Simulation summary

r²SCAN+rVV10 gives the (101) surface of SnSe2 (I-42d) (remark: may be polar) a surface energy of 0.66 J/m².